DFT results

Within PET-OMat-S (machine-learned potential), Au4 Bi1 In7 (space group Amm2, No. 38) (+2.4% biaxial strain in the (100) plane) is found to have an average volume per atom of 26.1 Å3/atom.
Within r²SCAN, Ga2 In1 P3 (space group I$\bar{4}$m2, No. 119) (-1.2% uniaxial strain along [100]) is found to have an average volume per atom of 21.9 Å3/atom.
Co1 Ni1 Pd1 (space group P3m1, No. 156) (-3% biaxial strain in the (11-20) plane) was studied in EAM (force field), where its average volume per atom equals 12.2 Å3/atom.
Within GGA-PBE, O6 Pb1 Sr1 Ti2 (space group P4/mmm, No. 123) is found to have an average volume per atom of 12.4 Å3/atom.
Within GGA-PBE, VCrN2 (space group Pmm2) is found to have an average volume per atom of 8.3 Å3/atom.
ordered Si$_{0.5}$Ge$_{2.5}$N$_{4}$ (space group Pm, No. 6) was studied in LDA, where its average volume per atom equals 11.6 Å3/atom.
Within PBE+U, Cs2Sc2Co2O7 (space group C2/m) is found to have an average volume per atom of 22.6 Å3/atom.
Li1 Mg2 Mn3 O8 (space group R3m, No. 160) (at 10 GPa) was studied in PET-OMat-S (machine-learned potential), where its average volume per atom equals 9.8 Å3/atom.